First-principles data

ordered Mg0.5Zn1.5Ni (P6/mmm); PET-OMat-S (machine-learned potential); bulk modulus 98 GPa
In4P2AsSb (I-4); evGW0@r2SCAN; theoretical VBM–CBM gap 0.69 eV
Co5Ni (P4/mmm); r2SCAN+SOC; density of states N(E) averaged over approximately E_F ± 0.2 eV 0.762 states/eV per atom; maximum site-projected spin moment 1.944 μB; largest single-atom μ_orb (magnitude) 0.074 μB
MgAu2Al (P63/mmc); DFT (PBEsol); formation energy -0.54 eV/atom
stannite copper cadmium tin selenide (I-42m); r2SCAN meta-GGA (remark: without LO-TO splitting); ω_max(Γ) 228 cm-1
ordered AlAs0.6Sb0.4 (Imm2), (001)-plane biaxial strain: +2%; SCAN; energy relative to the unstrained structure 6.289 meV/atom; average in-plane normal stress (+ tensile, − compressive) 1.973 GPa
Zr4CoPd (P4/mmm); HSE06 hybrid DFT (remark: doubtful); volume 19.5 Å^3/atom
ordered Hf0.75Ti0.25RhBi (P-43m); DFT (PBEsol); theoretical smallest direct gap 0.578 eV
LiBrF2 (P63/mmc); rMGGAC; harmonic mean of the directional hole effective masses 1.051 m0
AgSbTe (C2/c); DFT (PBEsol) (remark: doubtful: two programs disagree under PBEsol); volume 26.7 Å^3/atom
NiZnAl (Imma); r2SCAN meta-GGA; density ρ 5.681 g/cm^3; mean nearest-neighbour distance 2.437 Å; lattice parameter along the a axis 5.175 Å; b-axis length 5.884 Å; length of lattice vector c 5.801 Å; average nearest-neighbor distance at the 10-coordinate Al site 2.661 Å
Na2MnSnCl6 (R3); PBEsol+DMFT; theoretical VBM–CBM gap 3.89 eV